First-principles data

Au1 V1 (P21/m, monoclinic) by AM05 => density of states within about 0.2 eV of the Fermi level 0.935 states/eV per atom, mean Fermi velocity 3.192 10⁵ m/s